amorphous SiO2 with 4.1 OH per nm², Sn atom (in C6H18N3Sn; bonded to 3 N, and to O of the surface) of the adsorbed product of the step O-H* + Sn(NMe2)4 → O-Sn(NMe2)3* + HNMe2, coverage 0.69 per nm²
functional: r2SCAN+rVV10
remark: one small patch, and a learned potential made the glass; the surface is metastable, as it has a lower form; the product may have lower forms
shortest Sn–N bond: 2.00 Å
Sn-N bond length (max): 2.06 Å
adsorbate–surface Sn–O bond length: 2.01 Å
perpendicular height above the outermost heavy atom of the adsorbate-free substrate: 0.8 Å